DFT results

compound, case, theory, remark, average phonon-defect scattering rate at 2 THz [ns⁻¹], average phonon-defect scattering rate at 3 THz [ns⁻¹], average phonon-defect scattering rate at 4 THz [ns⁻¹], average phonon-defect scattering rate at 6 THz [ns⁻¹], average phonon-defect scattering rate at 8 THz [ns⁻¹], average phonon-defect scattering rate at 12 THz [ns⁻¹]
4H-silicon carbide, "Gd_{C}, 4H polytype, C k site, charge state +2, 1 unpaired electron, Gd relaxed off-site, free-carrier scattering neglected, defect concentration 1×10²⁰ cm⁻³", r²SCAN + T-matrix and Boltzmann transport, this method missed its lab check on dopants that give free carriers; the defect's scattering is probably a little low; leaves out scattering by the defect's spin or reorientation, 9.6, 88, 270, 120, 250, 250